[optB88-vdW] Tl2SbBi (space group P4/mmm), sulfur substituting for bismuth, 1 in 8: DOS near EF (about ±0.4 eV) = 0.518 states/eV per atom
[GLLB-SC] ordered Hf0.75Zr0.25S2 (space group P-3m1), sheet, 1 layer: conduction-band effective mass = 0.46 m_e
[revPBE] rhombohedral cadmium metastannate(11-20) slab, 5.5 Å film: conduction band minimum below the vacuum level = 4.83 eV
[DFT (PBE)] L12 La3In(111) slab (space group Pm-3m), 11.7 Å film (remark: doubtful): DOS near EF (about ±0.2 eV) = 1.369 states/eV per atom